the reaction CH3CH(CH3)NCH(O)CHNCH(CH3)CH3* → iPr-dad* + O* on Ni(111), iPr-dad: 1,4-diisopropyl-1,4-diazabutadiene by rev-vdW-DF2 (remark: not checked against measurements) → reaction energy at infinite separation of the adsorbed species -1.08 eV
vacant O site with 2 additional H near the a-SiO<sub>2</sub>/a-InGaZnO<sub>4</sub> interface (model #2), a-InGaZnO<sub>4</sub> side of interface 1, d = 0.5 Å by HISS (remark: one site in one model; shallow levels aren't counted; the passivant doesn't stay bonded at the defect; a nearby site is lower; a lower state of another sort isn't counted; includes a wider rearrangement of the stack) → stable charge state q at E<sub>F</sub> = E<sub>V</sub> (amorphous InGaZnO<sub>4</sub>) 4 e, stable charge state with the Fermi level at the conduction band minimum of a-InGaZnO<sub>4</sub> 0.00 e
amorphous In-Ga mixed oxide with a molar In-to-Ga ratio of 3:1, O atom (bonded to 4 In at 2.12 to 2.24 Å), quenched, defect-free, sample ID 2 by HSE06 on r2SCAN geometries (remark: such values missed their lab check; a learned potential made the glass) → NQCC C_Q for ¹⁷O -2.41 MHz
Ru(0001) with a quarter monolayer of atomic oxygen adsorbed at hcp hollows in a (2×2) arrangement, C atom (in C14H17Ru; bonded to H, 2 C and Ru, and to Ru of the surface) of the adsorbed product of the step Ru(EtCp)2 → C14H17Ru* + H* (Ru(EtCp)2 dissociates at a C-H bond of an ethyl's CH3), adsorbed at an areal density of 0.99/nm² by RPBE ΔSCF on r2SCAN+rVV10 geometries (remark: its lab check passed, but had no case like this; the product may have lower forms) → C 1s BE (vs. E<sub>F</sub>, one-point calibration to experiment) 284.47 eV
subsurface hydrogen occupying an interstitial position in Cu(111), 9.9 H/nm² adlayer (5 per cell), weakest-bound atom placed in its most stable position at most 2.15 Å beneath the surface, all others adsorbed by rev-vdW-DF2 → height of H relative to the top atomic plane of the clean surface -0.97 Å, H–Cu nearest-neighbour distance 1.83 Å, shortest distance from this hydrogen atom to another hydrogen atom of the layer 2.52 Å, Bader effective charge of H -0.23 e
CuAl in C2/m, Al<sub>Cu</sub> center, 4i Wyckoff site of Cu, closest atom Al at a distance of 2.38 Å, unit cell with β = 125° by PBEsol + dilute-defect thermodynamics (remark: not checked against measurements) → effective energy of formation of the defect at low temperature, stoichiometric crystal 0.70 eV
SiO<sub>2</sub>(101) (α-cristobalite, 4.9 single silanols/nm²), band of the symmetric C-H stretch of CH3 bonded to Ga (2 modes per cell) at the reacting site after the step O-H* + GaMe3 → O-GaMe2* + CH4, cell area 1.6 nm² by PBEsol (remark: not checked against measurements; the product may have lower forms; rough, from few k-points) → infrared band strength per cell, summed over the two in-plane axes 5.0 km/mol
O-site F in amorphous In-Zn mixed oxide ([In]:[Zn] = 1:2) by HISS (remark: a learned potential made the glass; not checked against measurements; some sites trap no further electrons; some of its traps are shallow in r2SCAN, and may ionise in a larger cell) → standard deviation of the (+1/-1) charge transition level over sites 0.46 eV
non-crystalline InGaZnO<sub>4</sub> formed by cooling at 3 kelvin per picosecond, Zn atom (neighbours O at 1.91, 2.06 and 2.18 Å; H at 1.66 Å; nearest metal Zn at 2.74 Å; 1.61 Å from the defect) at an O vacancy holding one H (charge +1; as H on metal; the missing O was bonded to 2 Ga and 2 Zn; nearest metals Zn at 1.6 Å, Zn at 2.2 Å, Ga at 2.3 Å, Ga at 2.6 Å and Ga at 3.5 Å) by HSE06 ΔSCF on r2SCAN geometries (remark: not checked against measurements; a learned potential made the glass; without the cell's charged background, about 0.2 eV higher per unit of positive charge) → Zn 2p chemical shift in binding energy, referenced to the average of all Zn sites in the defect-free film 0.62 eV
adsorbate-free TiN(100), ordered monolayer of the thiol C2H6S (R-SH → RS* + ½ H2, R = ethyl), Γ = 4.48 molecules nm⁻², 2/cell by rev-vdW-DF2 (remark: not checked against measurements) → per-molecule reaction energy ΔE<sub>r</sub> (from the uncoated surface and gaseous reactant, ΔE<sub>r</sub> < 0 favorable) -1.25 eV, ΔE<sub>rxn</sub> per unit area (vs uncoated surface + gas, negative if exothermic) -5.6 eV/nm², surface work function prior to functionalisation 3.18 eV
gas-phase dissociative electron attachment e⁻ + Zn(allyl)Me → ZnMe⁻ + allyl by r2SCAN-D4//ωB97X-D3(BJ) (remark: not checked against measurements) → thermodynamic energy threshold E<sub>thr</sub> at 0 K 1.47 eV
sinoite (Si<sub>2</sub>N<sub>2</sub>O), (F<sub>O</sub>–V<sub>N</sub>) defect complex, charge +1, spin 1/2, about C1 symmetry, nucleus: O with 2 Si at 1.61 to 1.63 Å, 1.61 Å from the atom with the most spin by r2SCAN on HSE06 geometries (remark: this charge is never the stable one; in a test radical the isotropic part was over 25% off the all-electron value) → ¹⁷O hyperfine coupling (A<sub>xx</sub> + A<sub>yy</sub> + A<sub>zz</sub>)/3 -24.1 MHz, b(¹⁷O) in A∥ = a + 2b -6.46 MHz
ordered Hf<sub>0.5</sub>Zr<sub>0.5</sub>O<sub>2</sub> in Pc, Pt<sub>Hf</sub> center, net spin moment: 1 μB for charge -1, 0 μB for charge -2, metastable defect configuration for charge -2 by DD-r2SCAN + one-dimensional multiphonon theory with HSE06 coupling (remark: one vibration describes it poorly; the host also self-traps holes; other routes probably dominate; depends on where the coupling is taken; such values missed their lab check badly, and real capture can be far faster) → hole-capture cross section of the -2 charge state at 300 K, direct multiphonon process 2.6e-24 cm²
amorphous HfO<sub>2</sub> with 6.7 OH/nm², methoxo(methyl)bis(methylcyclopentadienyl)hafnium adsorbed on a full inhibitor layer of butylphosphonic acid (bound by BuPO3H2 + OH* → PC4H10O3* + H2O; 3.3 per nm²), less one molecule per cell,, surface cell area 1.19 nm², p = 10 Pa by transition-state theory on optB88-vdW//r2SCAN+rVV10 (remark: not checked against measurements; one patch of a glass that a learned potential made; with estimated vibrations) → log10 of the equilibrium fractional coverage by the intact molecule at 250 °C, ignoring reactions -1.3
CH<sub>3</sub>-terminated Si(111) (one CH<sub>3</sub> per surface Si atom), surface Si atom (bonded to 3 Si, and to O of the adsorbate; 2.0 Å below the adsorbate-free surface's top heavy atom) beside reacted CO2 (turned into C2H3O2 (with CH3 from the slab, on Si)), adsorbed at an areal density of 0.87/nm² by HSE06 ΔSCF on r2SCAN+rVV10 geometries (remark: other products may be lower) → Si 2p3/2 binding energy (referenced to the vacuum level of the adsorbate-free surface, calibrated to one measured line) 104.24 eV, ΔBE(Si 2p3/2) vs. the substrate peak 1.09 eV
H2O2 adsorbed on bare Co(0001), coverage 1.19 per nm², intact by rev-vdW-DF2 (remark: the same calculation in r2SCAN+rVV10 missed its lab check; at best metastable, as a reacted form is lower in r2SCAN+rVV10) → energy of adsorption, negative when adsorption is favorable -0.56 eV